Formula, Space group, System, Theory, Result
AlAs3In5Sb3, Amm2, -, r2SCAN, electronic DOS in a window of about ±0.4 eV centered on the Fermi energy 0.319 states/eV per atom
Al2C3Ta2Ti3, R3m, "neutral titanium-site vacancy (VTi) (site 2 of 3), supercell of 40 atoms", SOGGA, electronic DOS in a window of about ±0.4 eV centered on the Fermi energy 0.371 states/eV per atom
sudovikovite (platinum diselenide), -, "neutral interstitial nitrogen atom (N_{i}), supercell of 27 atoms", rVV10, electronic DOS in a window of about ±0.4 eV centered on the Fermi energy 0.263 states/eV per atom
Co4CuNi8, C2/m, -, r2SCAN+rVV10, electronic DOS in a window of about ±0.4 eV centered on the Fermi energy 0.984 states/eV per atom; degree of spin polarisation around EF -71.51 %; largest atomic spin magnetic moment 2.084 μ_B
C3Ge3Si4Sn2, Pm, "neutral silicon-site vacancy (VSi) (site 3 of 4), supercell of 24 atoms", HSE06, electronic DOS in a window of about ±0.4 eV centered on the Fermi energy 0.190 states/eV per atom
MoSi2Zr2, P4/mbm, "neutral molybdenum-site vacancy (VMo), supercell of 30 atoms", r2SCAN, electronic DOS in a window of about ±0.4 eV centered on the Fermi energy 0.397 states/eV per atom
L12 Ir3Ta, Pm-3m, "substitutional manganese impurity at the iridium site (MnIr), substituted fraction x = 1/24", HSE06, electronic DOS in a window of about ±0.4 eV centered on the Fermi energy 0.240 states/eV per atom; degree of spin polarisation around EF 5.47 %; largest atomic spin magnetic moment 3.843 μ_B
CuNiP, F-43m, -, optB88-vdW, electronic DOS in a window of about ±0.4 eV centered on the Fermi energy 0.591 states/eV per atom